First-principles data

## BaSrCo2O6 (P-6m2)
AM05 results
net magnetization: 0.20 μ_B/atom

## CsGdCdSe₃ (Cmcm)
HSE06 results
net magnetization: 1.17 μ_B/atom

## Mn3Si2 (R-3m)
PBEsol results
net magnetization: 0.59 μ_B/atom

## MoPO4 (Cmcm), at 15 GPa
PBEsol results
remark: not the ground state
net magnetization: 0.50 μ_B/atom

## Sr₃CoVO₆ (R3̄c)
r2SCAN results
net magnetization: 0.28 μ_B/atom

## Fe₆Al₂N (P4/mmm)
PBEsol results
net magnetization: 0.96 μ_B/atom

## TiCr₂NbO₈ (C222)
vdW-DF-cx results
net magnetization: 0.42 μ_B/atom

## defect chalcopyrite MnGa₂Se₄, uniaxial strain ε = +0.5% along [001]
WC results
net magnetization: 0.71 μ_B/atom

## La₂MnO₄ (Cmce), constrained to the La₂CuO₄ lattice
PBEsol results
net magnetization: 0.51 μ_B/atom

## Mn5B2Sn (I4/mcm)
SCAN+rVV10 results
net magnetization: 1.36 μ_B/atom

## PuGe₂ (C2/c)
PBEsol results
net magnetization: 0.00 μ_B/atom

## Mn₃FePd₄ (P4/mmm)
TASK results
remark: not the ground state
net magnetization: 2.19 μ_B/atom

## InFeGaF₆ (C2)
r²SCAN+rVV10 results
net magnetization: 0.44 μ_B/atom

## Fe₂Pt₃Ni₂ (Cm), (010) biaxial strain, ε = -1%
r2SCAN results
net magnetization: 1.21 μ_B/atom

## TiTaFeCo (F4̄3m), (001) biaxial strain, ε = -2%
PBEsol results
net magnetization: 0.39 μ_B/atom

## CsFeI2Br (C2/m), spins parallel
PBEsol+U results
net magnetization: 0.80 μ_B/atom